Computed values

When V_Ca^× (next to 7 Au, 4 Ca and 5 Si) in monoclinic Ca4Au5Si3 (Cm) (36-atom supercell) is calculated with HSE12s (remark: doubtful: the average over energy may be far from the value at the Fermi level itself, and can even change the other way), the DOS within ~0.4 eV of EF is 0.277 states/eV per atom.
When Ti5Mn3In (Imm2) is calculated with r²SCAN, the DOS within ~0.4 eV of EF is 0.862 states/eV per atom.
We ran HSEsol on Au_Ni in tetragonal HfPt2Ni (P4/mmm) (12.5% Au substitution) and found that its DOS within ~0.4 eV of EF is 0.311 states/eV per atom.
When monoclinic Ca2Mg9La (C2/m) is calculated with HSE, the DOS within ~0.4 eV of EF is 0.538 states/eV per atom.
We ran WC on Sr_Ba in tetragonal Ba2Ti5O9 (P4/mmm) (1/4 substitution) and found that its DOS within ~0.4 eV of EF is 0.339 states/eV per atom.
We ran r2SCAN+rVV10 on a neutral Se vacancy (site 5 of 8) in Nb2WMoSe8 (P1) (24-atom cell) (remark: doubtful: the average over energy may be far from the value at the Fermi level itself, and can even change the other way) and found that its DOS within ~0.4 eV of EF is 0.337 states/eV per atom.
When cubic K2TaSnO6 (Fm-3m) is calculated with r²SCAN, the DOS within ~0.4 eV of EF is 0.497 states/eV per atom.
When tetragonal LaAg2Al2 (I4/mmm) is calculated with HSE, the DOS within ~0.4 eV of EF is 0.495 states/eV per atom.
When cubic RuCu3Al8 (Pm-3m) is calculated with rev-vdW-DF2, the DOS within ~0.4 eV of EF is 0.417 states/eV per atom.
When V_La^× (20-fold site) in rhombohedral La3Ag2Al7 (R-3m) (48-atom supercell) is calculated with HSE, the DOS within ~0.4 eV of EF is 0.363 states/eV per atom.
When P_S (site 1 of 7) in trigonal TaMo3S7Te (P3m1) (1/28 substitution) is calculated with HSE12s, the DOS within ~0.4 eV of EF is 0.184 states/eV per atom.
When monoclinic Hf2PdNiSi4 (Pm) is calculated with GGA-PBEsol, the DOS within ~0.4 eV of EF is 0.470 states/eV per atom.